Computed values

formula  case  functional  remark  result
Ir cluster of 3 atoms on the Si(111) surface, each top Si site bearing a single CH3  lowest-energy structure found, unreacted with the surface  r2SCAN+rVV10  this method missed its lab check; rests on an intact structure that is metastable against reacting with the surface  formation energy per atom with respect to bulk metal 4.37 eV; E_b = (E_slab + n E_atom − E_cluster/slab)/n 3.21 eV
Fe6 cluster adsorbed on the clean (-111) surface of monoclinic HfO2  lowest-energy structure found, unreacted with the surface  PBEsol  the same calculation in r2SCAN+rVV10 missed its lab check  formation energy per atom with respect to bulk metal 1.81 eV; E_b = (E_slab + n E_atom − E_cluster/slab)/n 3.85 eV; fragmentation energy, N → 4 + 2 atoms, both fragments adsorbed 2.50 eV; fragmentation energy, N → 3 + 3 atoms, both fragments adsorbed 2.64 eV